Calculated properties

Formula & Case & Method & Remark & Adsorption energy E$_{ads}$ (negative = bound) [eV] \\
\hline
Si-precovered Ru(10$\bar{1}$5) (5.9 Si per nm²) with adsorbed RuO$_{4}$ & supercell area of 1.35 nm² & RPBE//rev-vdW-DF2 & the same calculation in rev-vdW-DF2 missed its lab check on clean surfaces & -4.72 \\
adsorbed SiH$_{3}$N(CH$_{3}$)$_{2}$ on the silicon-terminated (111) surface of NiSi$_{2}$ already bearing 5.2 CH$_{2}$CHCH$_{2}$ per square nanometer & supercell area of 1.15 nm² & RPBE//rev-vdW-DF2 & the same calculation in rev-vdW-DF2 missed its lab check on clean surfaces; the surface itself rearranges; the layer has a lower arrangement that the search missed; the search may have missed a lower arrangement of the layer & 0.23 \\